orthorhombic PtSi, (001) face, 15.0 Å film by r²SCAN → density of states within about 0.2 eV of the Fermi level 0.317 states/eV per atom
ordered W0.75Mo0.25 (Cmmm), (010) face, 4.5 Å film by r2SCAN+SOC → surface energy 3.27 J/m²
Ge5SiTa3 (C2), (001) face, 13.5 Å film by PBE → density of states within about 0.2 eV of the Fermi level 0.542 states/eV per atom
corundum-type Ti2O3 (R-3c) by PBEsol (remark: doubtful) → density of states within about 0.4 eV of the Fermi level 0.504 states/eV per atom
AgNa3O (R-3m), substitutional cadmium impurity at the silver site (CdAg), 1 in 7 by PBE (remark: doubtful: it includes the strain energy of another functional's geometry) → substitution energy 0.03 eV
S2Sn, neutral sulfur-on-tin antisite defect (SSn) in a sheet, 36-atom cell by PBEsol → ionization potential 6.71 eV
Ba2LaO6Ta (Pm), neutral lanthanum-on-barium antisite defect (LaBa), 30-atom cell by r²SCAN → net spin moment of the cell 1 μB, largest spin moment on one atom 0.056 μB
wurtzite InAs (P63mc), (10-10) surface, 11.2 Å film by PBEsol → electron affinity 4.31 eV [measured: InAs (zincblende, F-43m): electron affinity 4.9 eV (298 K)]